{"formula": "otherwise clean AlAs(110) surface", "case": "reaction Cl* + H* → HCl(g) (recombinative desorption) at two bonded surface atoms (Al-Cl and As-H), slab area 1.36 nm² per cell", "xc": "r2SCAN+rVV10", "TS bond length of the new Cl-H bond [Å]": 1.54, "TS bond length of the scissile As-H bond [Å]": 1.85, "TS bond length of the scissile Al-Cl bond [Å]": 2.34, "TS imaginary frequency (lower bound) [cm-1]": 487}
{"formula": "bare (111)-oriented copper surface", "case": "C atom (bonded to 3 H and C) of intact adsorbed (1,3-cyclohexadiene)(methylcyclopentadienyl)iridium, adsorbed at a surface density of 0.67 × 10¹⁴ per cm²", "xc": "r2SCAN+rVV10", "remark": "partly dissociated, with a bond stretched by over 18%", "shortest C–H bond [Å]": 1.09, "distance from C to its farthest bonded H neighbor [Å]": 1.10, "C-C bond distance [Å]": 1.49, "height along the surface normal, measured from the adsorbate-free slab's topmost heavy atom [Å]": 3.1}
{"formula": "aluminum at the coincidence-lattice interface between the (110) face of Mo and the (0001) face of Ti", "case": "most favourable solute site, one atom per 1.05 nm² of interface, 15:14 surface-cell matching, twisted by 0.4°, Ti lattice strained 1.4% and -0.6%", "xc": "DFT-r2SCAN", "remark": "an idealized interface, with no sites tried inside the Ti; the partner has distorted; a lower, rearranged form isn't counted", "shortest Al-Ti distance from the solute [Å]": 2.68, "shortest Al-Mo distance from the solute [Å]": 2.69, "Hirshfeld-projected local moment on the Al impurity atom [Bohr magnetons]": 0.01, "Voronoi cell volume of the Al solute [Å3]": 16.3}
{"formula": "Cl-substituted CdTe (F-43m, 6.25% Cl occupancy on the Te site, 9.0×10²⁰ cm⁻³)", "case": "regular array of uncharged dopant atoms, r2SCAN+rVV10-optimized cell of the undoped host, spin-orbit effects omitted", "xc": "DFT-r2SCAN", "remark": "not checked against measurements; the sampled k-points may miss some valleys", "E_F − E_CBM of the pure host at equal electron concentration with a homogeneous compensating background charge [eV]": 1.143}
{"formula": "amorphous In-Ga-Zn oxide (In:Ga:Zn = 4:1:1)", "case": "O atom (bonded to 4 In at 2.10 to 2.22 Å), defect-free, quenched sample 5", "xc": "LAK on r2SCAN geometries", "remark": "such values missed their lab check; a learned potential made the glass", "¹⁷O C_Q [MHz]": -1.75}
{"formula": "amorphous oxide of Ga and Zn in the atomic ratio 2:1", "case": "O atom (bonded to 1 Ga and 2 Zn; 1.60 Å from the defect) at an O vacancy holding two H (charge +2; as one H on metal and a hydroxyl; the missing O was bonded to 2 Ga and 2 Zn; nearest metals Ga at 1.7 Å, Ga at 2.3 Å, Zn at 2.4 Å, Zn at 2.5 Å and Ga at 3.5 Å)", "xc": "HSE06 on r2SCAN geometries", "remark": "such values missed their lab check; a learned potential made the glass", "¹⁷O C_Q [MHz]": -3.08}
{"formula": "β-gallium oxide", "case": "Pd_Ga, charge -1, spin 1, on the Ga site with 6 O at a mean 2.00 Å, about Cs symmetry, nucleus: Ga with 6 O at 1.89 to 2.09 Å, 3.06 Å from the atom with the most spin, mean of 2 alike", "xc": "r2SCAN on HSE06 geometries", "⁶⁹Ga quadrupolar coupling constant C_Q [MHz]": -7.17, "net unpaired spin inside the atomic Voronoi polyhedron [electrons]": -0.001}
{"formula": "surface reaction Al(CH3)2Cl* → Al(CH3)2* + Cl* over Al-terminated RuAl(100) with a preadsorbed Cl density of 5.6 per nm²", "case": "cell cross-section 1.07 nm^2", "xc": "r2SCAN+rVV10//rev-vdW-DF2", "remark": "the same calculation in rev-vdW-DF2 missed its lab check on clean surfaces' barriers; the search may have missed a lower arrangement of the layer; any barrier to entering the layer is left out; only an estimate, as no saddle converged", "energy of the activated complex relative to the reactant in the gas phase [eV]": -0.82}
{"formula": "equiatomic iron-cobalt", "sg": "Pm-3m, cubic", "case": "sheared along [1-11] on (110), cell otherwise free to relax", "xc": "DFT-PBEsol", "length of the most stretched Co–Co bond at 16.2% shear strain [Å]": 3.089, "length of the most stretched Co–Co bond at 17.5% shear strain [Å]": 3.116, "length of the most stretched Co–Co bond at 19.2% shear strain [Å]": 3.155, "length of the most stretched Co–Co bond at 21% shear strain [Å]": 3.198}
{"formula": "6-layer stack of BN in Ab Ca Ab Bc Ca Ab stacking", "case": "stacking listed bottom to top, anions in uppercase", "xc": "DFT (LDA)", "remark": "not checked against measurements", "interlayer gap d between layers 1 and 2 from the bottom, measured between facing atomic planes [Å]": 3.224, "interlayer gap d between layers 2 and 3 from the bottom, measured between facing atomic planes [Å]": 3.229, "interlayer gap d between layers 3 and 4 from the bottom, measured between facing atomic planes [Å]": 3.233, "interlayer gap d between layers 4 and 5 from the bottom, measured between facing atomic planes [Å]": 3.233, "interlayer gap d between layers 5 and 6 from the bottom, measured between facing atomic planes [Å]": 3.228}
{"formula": "reaction Mo(PF3)* → Mo* + PF3* on Mo/Si-terminated tetragonal MoSi2(110)", "xc": "optB88-vdW//rev-vdW-DF2", "remark": "the same calculation in rev-vdW-DF2 missed its lab check; a ligand is bound by another atom than usual; the saddle has no imaginary mode on a rigid slab", "E_a from the adsorbed reactant [eV]": 0.18}
{"formula": "additional Al adatom on Rh(111) already carrying 11.4 Al atoms/nm²", "case": "cell cross-section 1.57 nm^2", "xc": "optB88-vdW//rev-vdW-DF2", "remark": "the same calculation in rev-vdW-DF2 missed its lab check on clean surfaces; the surface itself rearranges; the layer has a lower arrangement that the search missed; the search may have missed a lower arrangement of the layer; the clean surface's cell may differ in width", "shift in adsorption energy vs. the clean surface (positive if weaker) [eV]": 0.39}
{"formula": "fluorinated rutile SnO2(110), with 9.3 F per nm²", "case": "reaction Sn(NH3)2* + 4 F* → Sn vacancy + SnF4(NH3)2(g) at a top Sn atom (originally bonded to 5 O and 1 F), 1.29 nm² cell", "xc": "RPBE//r2SCAN+rVV10", "remark": "not checked against measurements; a state may be metastable; sensitive to the slab's thickness", "energy required for desorption of the etch product [eV]": 0.25}
{"formula": "Al(CH3)2Cl* → Al(CH3)2* + Cl* on NiAl(110) (Al/Ni-terminated) with 3.0 nm⁻² of preadsorbed N,N'-dimethylacetamidinate", "case": "1.64 nm² cell, Me-amd: N,N'-dimethylacetamidinate", "xc": "harmonic transition-state theory on rev-vdW-DF2", "remark": "this method missed its lab check on clean surfaces' barriers; may be too fast, as any rise to the separated fragments isn't counted", "lg(k_fwd/s⁻¹) at 200 °C": -0.5, "lg(k_fwd/s⁻¹) at 300 °C": 1.3, "lg(k_fwd/s⁻¹) at 400 °C": 2.6, "log10 of the reactive sticking coefficient at 300 °C, neglecting site blocking by the layer": -11.9}
{"formula": "clean CoSi2(111) with the surface stacking sequence Si/Co/Si", "case": "Cl atom (bonded to Mo, and to Si and Co of the surface) of intact adsorbed MoOCl4, adsorbed at a surface density of 0.91 × 10¹⁴ per cm²", "xc": "r2SCAN+rVV10", "remark": "partly dissociated, with a bond stretched by over 18%; at best metastable, as a reacted form is lower", "d_Cl-Mo [Å]": 2.84, "Cl(adsorbate)-Si(surface) bond distance [Å]": 2.32, "Cl(adsorbate)-Co(surface) bond distance [Å]": 2.36, "height along the surface normal, measured from the adsorbate-free slab's topmost heavy atom [Å]": 1.7}
{"formula": "Se-site-doped 2H-WSe2 (P63/mmc) with an atomic ratio P/(Se + P) of 1% (3.2×10²⁰ cm⁻³)", "case": "non-SOC calculation, bulk layered phase, ordered array of charge-neutral dopants, undoped lattice constants from r2SCAN+rVV10", "xc": "TASK on r2SCAN+rVV10 geometries", "remark": "not checked against measurements", "spectral weight retained by the unfolded band at E_F [%]": 65, "P-projected weight of the band at E_F [%]": 7.2, "host band weight on the substitution site before doping (at the Fermi surface) [%]": 0.3}